Calculated properties

When the (10-10) facet of EuCu2Al3 in P6/mmm is calculated with PET-MAD, on structures that it relaxed and DFT didn't (remark: on the EuAl side of (10−10), next to Al and Eu), the barrier to splitting gaseous N2 by a learned potential, which relaxed the structures is 0.80 eV, the barrier to splitting adsorbed N2 by a learned potential, which relaxed the structures is 0.97 eV and the transition-state energy for splitting N2 by a learned potential, which relaxed the structures is 0.802 eV. We ran PET-MAD, on structures that it relaxed and DFT didn't on the (010) facet of Hf3BN2 in Immm (remark: on (010), next to B and Hf) and found that its barrier to splitting gaseous N2 by a learned potential, which relaxed the structures is 0.35 eV, its barrier to splitting adsorbed N2 by a learned potential, which relaxed the structures is 0.19 eV and its energy of N2's fragments side by side by a learned potential, which relaxed the structures is -3.13 eV. We ran PET-MAD, on structures that it relaxed and DFT didn't on the (10-10) facet of MAX-phase Zr2InN (remark: on (10−10), next to In and Zr) and found that its barrier to splitting gaseous N2 by a learned potential, which relaxed the structures is 0.11 eV, its barrier to splitting adsorbed N2 by a learned potential, which relaxed the structures is 0.98 eV, its transition-state energy for splitting N2 by a learned potential, which relaxed the structures is 0.108 eV and its energy of N2's fragments side by side by a learned potential, which relaxed the structures is -1.62 eV.